First-principles data

At the r2SCAN on HSE06 geometries level, Ge on Al's site next to a vacancy of Al in α-Al2O3 (R-3c) (charge +1, spin 3/2, about C3 symmetry) (remark: a state with opposed spins is lower; the ground state is unsure) shows a net spin on all the Al atoms of -0.04 electrons, a net spin on all the Ge atoms of 0.00 electrons and a net spin on all the O atoms of 3.04 electrons.